r2SCAN shifted to the HSE06 gap predicts that TaAsO4 [No. 7] has a refractive index n (λ → ∞) of 2.15, a high-frequency dielectric constant of 4.61, a refractive index at 589 nm of 2.21, a long-wavelength birefringence of 0.125, an optical birefringence at 589 nm of 0.146 and a Vd of 24.
r2SCAN+U+rVV10 gives C6H18N2O10Te2V2 [No. 14] a density of states effective mass of holes of 5.2 m0, an effective DOS Nv (T = 300 K) of 3e+20 cm⁻³ and an energy separation ΔE to the next valence band of 0.00 eV.